First-principles data

We ran PW91 on O6Pb2SnTi in P4/mmm and found that its computed Eg is 1.7 eV.